First-principles data

(10-10)-oriented trigonal Ti3TaSn2 surface (space group P-3m1), 4.0 Å thick layer / EV93 / work function 3.92 eV
(10-10)-oriented C14 Nb2Ni3Si surface, 8.3 Å thick layer / hybrid DFT (HSE06) / work function 4.08 eV
PtPd3 (space group I4/mmm), (100) surface, 7.8 Å film / DFT (r2SCAN) / work function 5.25 eV
(100)-oriented tetragonal ordered Ba0.5Ca0.5 surface (space group P4/nmm), 9.3 Å thick layer / HISS / work function 2.54 eV